When the initial uptake of Mo(CO)6 after the inhibitor trimethoxy(phenyl)silane (100 Pa; a full layer wherever it stays) on pristine Mo(110) compared to a-SiO2 with a surface OH density of 4.1 per nm² (gas-phase precursor at a pressure of 10 Pa) is calculated with transition-state theory on r2SCAN+rVV10 (no better than guessing on published processes) (remark: this method missed its lab check on sticking probabilities; first steps on ideal surfaces, not a film's selectivity; one patch of a glass that a learned potential made; the slab has a lower form; this approach missed its lab check on selectivity; uptake on Mo(110) is rough), the decadic logarithm of the uptake rate ratio r(Mo(110))/r(SiO2) at 150 °C is 9.9, the decadic logarithm of the uptake rate ratio r(Mo(110))/r(SiO2) at 250 °C is 8.8 and the decadic logarithm of the uptake rate ratio r(Mo(110))/r(SiO2) at 350 °C is 8.1.